DFT results

Task: estimate the one-shot HSE06 on r2SCAN+rVV10 orbitals and geometries result for a free-standing (10-10) film of 6 cation layers cut from wurtzite (P63mc) ZnO (2×1 cell, with 3 H2O taken up on each face per 34 Å² cell) (remark: not checked against measurements).
Answer: energy relative to bulk wurtzite (P63mc) and isolated H₂O at 0 K -76.6 meV per cation